Calculated properties

tetragonal La2Ni3P4 (P-4m2), neutral Ni vacancy defect (VNi) (site 2 of 3), 36-atom supercell, referenced to the pure elements
functional: DFT-HSE06
remark: doubtful: it includes the strain energy of another functional's geometry
formation energy: 1.2 eV

Y4Ag (I4/m), neutral Ag vacancy, 25-atom cell, Ag-rich
functional: PET-OMAD-S (machine-learned potential)
formation energy: 1.2 eV